{"compound": "intermetallic Ag4Al3", "system": "(100) surface slab, roughly 11 Å in thickness, a {211} face of the cubic parent, outermost silver substituted with mercury", "method": "GGA-PBEsol", "mean nearest-neighbor separation [angstrom]": 2.735, "thickness t measured between outermost atomic centres [angstrom]": 10.39, "substituent–host NN distance in the slab [angstrom]": 2.902}
{"compound": "Ag5Ga4", "space_group": "I4/mmm", "system": "(110) surface, 14.0 Å film", "method": "r²SCAN", "mean nearest-neighbor separation [angstrom]": 2.802, "vertical distance between the film's topmost and bottommost nuclei [angstrom]": 12.04, "closest atom–atom distance [angstrom]": 2.770}